We ran r²SCAN on Mg2Pd5Bi (Pbam) and found that its avg. Bader vol. (Mg) is 5.6 Å3, its avg. Bader vol. (Pd) is 19.9 Å3 and its avg. Bader vol. (Bi) is 21.3 Å3.

When Ba3Cu2Ga3 (C2/m) is calculated with r²SCAN, the electric field gradient Vzz at Cu is 6.22 ×10²¹ V/m², the ηQ(Cu) is 0.82, the unsigned quadrupole coupling constant (QCC) of Cu is 33.1 MHz and the highest Cu NQR frequency is 18.3 MHz.